First-principles data

With HSEsol, we obtain for the (10-10) surface of hexagonal Al3PAs2 in #186 (6.9 Å film) a computed band gap of 2.3 eV.
With LDA, we obtain for monoclinic YClBr2 in #12 a computed band gap of 3.6 eV.
With HSE06, we obtain for the (100) surface of monoclinic Pb2HgS3 in #12 (18.0 Å film) a computed band gap of 1.3 eV.
With PBEsol, we obtain for Y2CoS in P21/m a computed band gap of 0.0 eV.